First-principles data

tetragonal ordered Hf0.8Ti0.2Zn (space group P4/mmm, no. 123), (101) slab, 9.5 Å film
functional: PBEsol
surface energy: 2.2 J/m2

tetragonal TiMnAl2 (space group P4/mmm, no. 123), (110) slab, 3.9 Å film
functional: HSE06
remark: doubtful: it includes the strain energy of another functional's geometry
surface energy: 1.5 J/m2

hexagonal BaPt2In (space group P6_3/mmc, no. 194), (10-10) slab, 12.0 Å film
functional: r²SCAN
surface energy: 1.2 J/m2

monoclinic SrLaGa2 (space group P2_1/m, no. 11), (010) slab, 4.3 Å film
functional: r²SCAN
surface energy: 0.8 J/m2

tetragonal CaY2As2 (space group P4/mbm, no. 127), (100) slab, 3.9 Å film
functional: PBEsol
surface energy: 1.5 J/m2

orthorhombic CsTl4I5 (space group Immm, no. 71), (100) slab, 9.9 Å film
functional: r²SCAN
surface energy: 0.1 J/m2

La3Au2Ag3 (space group P-62m), (10-10) surface, 19.3 Å film
functional: r2SCAN+SOC
remark: doubtful: it includes the strain energy of another functional's geometry
surface energy: 1.1 J/m2

monoclinic HfWS4 (space group P2_1, no. 4), (100) slab, 5.6 Å film
functional: PBEsol
surface energy: 0.0 J/m2

monoclinic KCaBrI2 (space group P2_1/m, no. 11), (010) slab, 9.2 Å film
functional: HISS+SOC
remark: doubtful: it includes the strain energy of another functional's geometry
surface energy: 0.2 J/m2

CaPdAgSi2 (space group I-4m2), (100) surface, 10.5 Å film
functional: rMS-RPBEl
remark: doubtful: it includes the strain energy of another functional's geometry
surface energy: 1.1 J/m2

NiAu4 (space group I4/m), (110) surface, 8.9 Å film
functional: AM05
surface energy: 1.6 J/m2

HfTiNbN3 (space group P3m1), (11-20) surface, 9.3 Å film
functional: MACE-MPA-0 (machine-learned potential)
surface energy: 2.2 J/m2